Computed values

F-decorated O vacancy near the interface of amorphous Hf0.5Zr0.5O2 on amorphous SiO2, within non-crystalline Hf0.5Zr0.5O2, 1.2 Å from interface no. 1
functional: HSE06
remark: one site in one model; shallow levels aren't counted
charge state stable throughout the band gap of amorphous Hf0.5Zr0.5O2: 1 e

inward F transport at the δ-Ni2Si(100) surface terminated by Ni, axes b < a < c, the most weakly bound atom of an adsorbed layer of 5.7 F atoms/nm² (3 per cell), with the others left on the surface, from its most stable site on the surface to that up to 2.15 Å deep
functional: r²SCAN+rVV10 + harmonic transition-state theory on rescaled rev-vdW-DF2 geometries and vibrations
remark: not checked against measurements; the saddle leads to a state with another adatom moved
rate constant at 200 °C expressed as log₁₀(k/s⁻¹): -22.7
rate constant at 300 °C expressed as log₁₀(k/s⁻¹): -16.5
rate constant at 400 °C expressed as log₁₀(k/s⁻¹): -12.2

amorphous Ga-Zn mixed oxide with a molar Ga-to-Zn ratio of 1:2, Zn atom (bonded to 4 O; 3.17 Å from the defect) at an O vacancy (charge +2; the missing O was bonded to 1 Ga and 3 Zn; nearest metals Ga at 2.1 Å, Zn at 2.3 Å, Zn at 2.4 Å, Zn at 2.5 Å and Zn at 3.2 Å)
functional: LAK on r²SCAN geometries
remark: such values missed their lab check; a learned potential made the glass
⁶⁷Zn quadrupolar coupling constant C_Q: -17.0 MHz

reaction SiI2CH3* → CH3* + SiI2* on Si/Ti-terminated C54-TiSi2(131) (axes a < b < c)
functional: rev-vdW-DF2
remark: this method missed its lab check; only an estimate, as no saddle converged
activation barrier relative to the adsorbed reactant: 1.44 eV

a-In–Ga–Zn–O with cation ratio In:Ga:Zn = 1:1:4, O atom (bonded to 2 Ga and 2 Zn; 3.80 Å from the defect) at an O vacancy with one H 3.0 Å away (charge -1; as H on metal; the missing O was bonded to 1 In and 2 Zn; the metals nearest to the vacant site are In at 1.5 Å, Zn at 1.7 Å, Zn at 2.6 Å, Ga at 3.1 Å and Zn at 3.1 Å)
functional: r²SCAN
remark: not checked against measurements; a learned potential made the glass; metals trap two of the electrons, and in HSE06 such forms are almost never as stable as charge +1; without the cell's charged background, about 0.2 eV higher per unit of positive charge; with the core hole its sign may differ
initial-state contribution to the O 1s binding energy shift from the average over O atoms in the defect-free film: 1.30 eV
initial-state oxygen 1s core-electron binding energy minus that of the same atom without the defect: -0.12 eV

P at the coincidence-site interface formed by joining Rh(111) to Ti(0001), lowest-energy site, 1 solute atom per 1.00 nm², 16:13 coincidence of surface unit cells, 13.9° in-plane rotation, Ti strained by 1.6% and 1.6%
functional: r²SCAN
remark: an idealized interface, with no sites tried inside the Ti
closest P-Rh separation at the solute atom: 2.31 Å
closest P-Ti separation at the solute atom: 2.38 Å
phosphorus solute atomic volume from Voronoi analysis: 12.1 Å3

H3O⁺-mediated Si–N bond hydrolysis in SiF3–NHCH3 (SiCN cluster model) in aqueous solution, 3 added explicit waters, c(etchant) = 1 mol/L, along the associative path
functional: LC-ωPBE-D3(BJ)/SMD//B3LYP-D4
remark: this method missed its lab check; probably too high, as the hydronium must stay beside the bond; ωB97M-V's Si-N barriers are far below those from measured etch rates
largest free energy barrier at 25 °C measured from the reactants or any preceding on- or off-pathway minimum: 70.6 kJ/mol
decadic logarithm of the Eyring–Polanyi rate per bond in s⁻¹ at 25 °C with etchant at 1 mol dm⁻³: 0.4

intermediate formed when ScBr3 undergoes gas-phase ligand exchange with Ga(CH3)3 to yield Sc(CH3)Br2 and Ga(CH3)2Br, singlet spin state, old bonds retained alongside the new
functional: ωB97X-D3(BJ)
Sc–Br separation for the bond that undergoes scission in the reaction: 2.51 Å
Mayer bond order (MBO) of the Sc–Br bond cleaved during the reaction: 0.81
Ga–C separation for the bond that undergoes scission in the reaction: 2.12 Å
Mayer bond order (MBO) of the Ga–C bond cleaved during the reaction: 0.57
distance between the Sc and C atoms that become bonded in the reaction: 2.26 Å
MBO(Sc–C) for the bond formed during the reaction: 0.63

amorphous In-Ga mixed oxide with a molar In-to-Ga ratio of 3:1, O atom (bonded to 3 In and 1 Ga at 1.89 to 2.37 Å), defect-free, melt-quenched sample 7
functional: LAK on r²SCAN geometries
remark: such values missed their lab check; a learned potential made the glass
oxygen-17 quadrupolar coupling C_Q: 3.85 MHz

zincblende ZnS(110) surface with one H2S adsorbed per surface Zn atom and 1/3 of the molecules dissociated to SH + H, band of the bend of SH bonded to Hf and Zn (the 4th highest in wavenumber of 4 such; one mode per cell) at the reacting site after the step S-H* + HfCl4 → S-HfCl3* + HCl, 1.2 nm² per periodic cell
functional: rev-vdW-DF2
remark: not checked against measurements; the product may have lower forms; less sure, as it couples to atoms that were held
per-cell infrared absorption intensity for light polarized normal to the surface: 0.4 km/mol

CH3NC(CH2)N(ads) → CH3NC(CH)N(ads) + H(ads) on Al/Cu-terminated θ-CuAl2(101)
functional: rev-vdW-DF2
remark: not checked against measurements
ΔE of reaction with adsorbates at infinite separation: -0.11 eV

a-In–Ga–Zn–O with cation ratio In:Ga:Zn = 1:4:1, O atom (bonded to 2 In, 1 Ga and 1 Zn; 2.52 Å from the defect) at an O vacancy holding one H (charge -1; as H on metal; the missing O was bonded to 1 In and 2 Ga; nearest metals In at 1.7 Å, Ga at 1.9 Å, Ga at 1.9 Å, Ga at 3.2 Å and Ga at 3.6 Å)
functional: r²SCAN
remark: such values missed their lab check; a learned potential made the glass; metals trap two of the electrons, and in HSE06 such forms are almost never as stable as charge +1
oxygen-17 quadrupolar coupling C_Q: -2.78 MHz
asymmetry parameter η of the electric field gradient tensor: 0.89

product complex of the gas-phase protolysis Ir(CH2CHCHCH2)Cp + N2H4 → Ir(CH2CHCHCH2)(NH2NH) + CpH, spin-zero state
functional: PW6B95-D3(BJ)//ωB97X-D3(BJ)
remark: not checked against measurements
ΔH(298 K) relative to separated reactants: 86.9 kJ/mol

amorphous Ga2O3, O atom (bonded to 4 Ga; to 3 Ga without the defect; 3.30 Å from the defect) at interstitial H (charge +1; as a hydroxyl; nearest metals Ga at 2.3 Å, Ga at 2.6 Å, Ga at 2.7 Å, Ga at 2.7 Å and Ga at 2.9 Å)
functional: LAK on r²SCAN geometries
remark: such values missed their lab check; a learned potential made the glass
oxygen-17 quadrupolar coupling C_Q: -2.94 MHz

decomposition of SiH2I2* to SiHI2* + H* over silicon-terminated tetragonal MoSi2(112) with preadsorbed iodine (5.6 atoms/nm²), slab cell with a surface area of 1.24 nm²
functional: r²SCAN+rVV10//rev-vdW-DF2
remark: the same calculation in rev-vdW-DF2 missed its lab check on clean surfaces' barriers; the surface itself rearranges; the barrier may be far too high, as the path may not begin at the reactant's lowest pose; the layer rearranges into a higher form than its reference, and a lower one may exist; the search may have missed a lower arrangement of the layer
activation barrier relative to the adsorbed reactant: 1.47 eV

InP, Ge on the P site (Ge(P)), total magnetization (μB): 1 for q = 0, 0 for q = -1
functional: r²SCAN
remark: such values missed their lab check
effective phonon energy at charge 0, 0/-1 configuration coordinate: 11 meV
lattice relaxation energy in charge state -1, starting from the relaxed structure of charge state 0: 0.10 eV
Huang–Rhys factor S for relaxation in charge state -1 from the geometry of charge state 0: 5.2
effective phonon energy at charge -1, 0/-1 configuration coordinate: 16 meV
emission bandwidth at 0 K for electron capture by a center of charge 0: 0.12 eV